[HSE06-D3(BJ)//r2SCAN+rVV10] (101̄4) facet of MnCl₂, reaction Mn(SMe2)* + 2 Cl* → Mn vacancy + MnCl2(SMe2)(g) at a top Mn atom (originally bonded to 5 Cl), 1.58 nm² cell (remark: not checked against measurements): desorption energy (E_des) of the etch product = 3.07 eV
[HSE06-D3(BJ)//r2SCAN+rVV10] GaF₃(011̄2) surface at its five-coordinated site, reaction Ga(CF3COO)3* → Ga vacancy + Ga(CF3COO)3(g) at a top Ga atom (originally bonded to 5 F), 2.01 nm² cell (remark: not checked against measurements; a state may be metastable): desorption energy (E_des) of the etch product = 3.83 eV
[HSE06-D3(BJ)//r2SCAN+rVV10] α-PdCl2(110), reaction Pd(CF3COO)2* → Pd vacancy + Pd(CF3COO)2(g) at a top Pd atom (originally bonded to 4 Cl), 1.55 nm² cell (remark: not checked against measurements): desorption energy (E_des) of the etch product = 3.90 eV
[RPBE//r2SCAN+rVV10] CoCl₂(101̄4) with a single CoCl₂ unit added, reaction CoBr2* → CoBr2(g) at the added Co atom (originally bonded to 4 Cl), 1.49 nm² cell (remark: not checked against measurements; its electronic state is in doubt): desorption energy (E_des) of the etch product = 0.35 eV
[r2SCAN+rVV10] amorphous ZrF₄, reaction ZrH4* → Zr vacancy + ZrH4(g) at a top Zr atom (originally bonded to 6 F), 1.39 nm² cell (remark: not checked against measurements; one site of one small amorphous model): desorption energy (E_des) of the etch product = 4.40 eV
[rev-vdW-DF2//r2SCAN+rVV10] a-SiO₂ with free OH at 1.4 per nm², reaction Si(OiPr)4* + 4 H* (on O) → Si vacancy holding 4 H + Si(OiPr)4(g) at a top Si atom (originally bonded to 4 O), 1.45 nm² cell (remark: not checked against measurements; a state may be metastable; another Si also takes a fifth neighbour, which the equation doesn't show; one patch of a glass that a learned potential made; the site is in a strained three-membered ring; the surface is metastable, as it has a lower form): desorption energy (E_des) of the etch product = 1.16 eV
[HSE06-D3(BJ)//r2SCAN+rVV10] fluorinated monoclinic ZrO2(-111), with 18.0 F per nm², reaction ZrI4* → Zr vacancy + ZrI4(g) at a top Zr atom (originally bonded to 6 F; already out on the surface, 6.4 Å from its lattice site), in a rebuilt form of the surface, 1.33 nm² cell (remark: not checked against measurements; a state may be metastable; includes a rearrangement of the surface; the surface has many rebuilt forms, and lower ones may exist; the surface is metastable, as it has a lower form): desorption energy (E_des) of the etch product = 2.52 eV
[r2SCAN+rVV10] (001) facet of SnF₄, reaction Sn(NH2)4* → Sn vacancy + Sn(NH2)4(g) at a top Sn atom (originally bonded to 6 F), 1.65 nm² cell (remark: not checked against measurements; a state may be metastable): desorption energy (E_des) of the etch product = 6.35 eV